DFT results

Ba3La3YO9 [R3] by HSE06 hybrid DFT -> calculated band-gap energy 4.47 eV
CeCuOTe [No. 129], (100) surface, 6.0 Å film by DFT (PBEsol) -> mean nearest-neighbour distance 2.362 Å, film thickness measured between the outermost atomic centers 4.572 Å, minimum nearest-neighbour distance 2.201 Å
ScNi8P2 [No. 12] by r2SCAN meta-GGA -> unit cell dimension a 10.53 Å, unit-cell edge length b 3.599 Å, lattice parameter c 8.364 Å, D_calc 7.506 g/cm³, mean nearest-neighbour distance 2.211 Å, conventional-cell β 126.4 deg
VNbO4 [No. 13], S on the O site (next to 2 Nb and 1 V), 1 in 16 by r2SCAN meta-GGA -> total magnetic moment per cell 8 μ_B, maximum local spin moment 1.687 μ_B
Lu2O3 [No. 167], (0001) surface, 4.9 Å film by HSE06 hybrid DFT -> ionisation energy 4.22 eV
CaMgAu2 [No. 166] by HSE06 hybrid DFT -> calculated band-gap energy 0.00 eV
In3GaTeSe3 [Pmn21], neutral Ga-on-Se antisite (site 3 of 3), 32-atom cell by DD-r²SCANH (remark: doubtful) -> total magnetic moment per cell 1 μ_B
stannite-type Cu2HgSnTe4, Co on the Sn site, 1 in 4 by r2SCAN meta-GGA (remark: doubtful: the moment doesn't fit the electron count, so bands are partly filled on this k-mesh) -> total magnetic moment per cell 1.859 μ_B, maximum local spin moment 2.119 μ_B
YBiO2I2, Te on the I site (next to 1 Bi, 4 I, 4 O and 4 Y) in a sheet, 1 in 8 by rMS-RPBEl (remark: doubtful) -> total magnetic moment per cell 0.333 μ_B, maximum local spin moment 0.132 μ_B
Mg2Sc2Ti [No. 69] by r2SCAN meta-GGA -> unit cell dimension a 4.520 Å, unit-cell edge length b 4.524 Å, lattice parameter c 21.57 Å, D_calc 2.806 g/cm³, mean nearest-neighbour distance 3.055 Å, average bond length from Ti to its 12 closest atoms 3.084 Å
Ca2LaAgF8 [No. 139], neutral Ag-on-Ca antisite defect, 24-atom cell by r2SCAN meta-GGA -> avg. 1NN radial relaxation around the defect (+ outward, − inward) 0.115 Å, maximum change in position of a host atom 0.203 Å
Heusler ScPd2Sn [No. 225], (110) surface, 9.2 Å film by DFT (PBEsol) -> surface energy γ 1.30 J m-2
Sc4FeGa, (010) surface slab, about 12 Å thick (on the ordered crystal's own axes), with Ti for the outermost Sc by MS-PBEl -> D(E) averaged from about 0.2 eV below to about 0.2 eV above E_F 0.966 states/eV per atom
Mo6MnTe6 [No. 12] by PBEsol+DMFT (remark: not the ground state) -> max. long-lived d moment (PM state) 4.140 μ_B, maximum short-time (τ = 0) d-shell moment 4.201 μ_B
Ca2Nb4IrPt3 [No. 38] by r2SCAN meta-GGA (remark: doubtful: it relaxed to a cell whose proportions differ from the given one's by over 8%) -> heat of formation -0.47 eV/atom
InGa4AsSb4 [Cm] by HSE06 hybrid DFT -> atomic volume 28.8 Å³/atom
Rh2Co3Ni [P3m1] by SevenNet-0 (machine-learned potential) -> C44 59.27 GPa, Poisson's ratio from the Hill-averaged bulk and shear moduli 0.370, polycrystalline longitudinal sound velocity 5.849 km/s, polycrystalline shear wave velocity 2.656 km/s, θ_D from the mean sound velocity 387.4 K
FeCo2Ga [Fm-3m], Si substituting for Co, 1 in 16 by BEEF-vdW -> D(E) averaged from about 0.4 eV below to about 0.4 eV above E_F 0.547 states/eV per atom, spin polarization near E_F -30.27 %, total magnetic moment per cell 40.68 μ_B, maximum local spin moment 2.804 μ_B
MnNi4Ge [No. 12], (100) surface, 11.2 Å film by PET-OMat-S (machine-learned potential) -> surface energy γ 2.19 J m-2
CsZnAs [No. 187] by DFT (PBEsol) -> heat of formation -0.42 eV/atom
Zr2N2O [No. 12] by DFT-LDA -> calculated minimum direct energy gap 1.937 eV
Cu4AlGa2BS8 [No. 5] by r2SCAN meta-GGA -> atomic volume 17.3 Å³/atom
La4Ti2Zn2Bi3AsO4 [Fmm2] by DFT (PBEsol) -> heat of formation -1.74 eV/atom
Mg4TeS3O16 [No. 215] by HSE06 hybrid DFT -> photon energy at which the absorption coefficient reaches 10 μm⁻¹ 6.825 eV, reflectance (589 nm) 2.439 %, refractive index at a wavelength of 589 nm 1.370, 589 nm extinction coefficient 0.000, refractive index at a wavelength of 193 nm 1.509, 193 nm extinction coefficient 0.001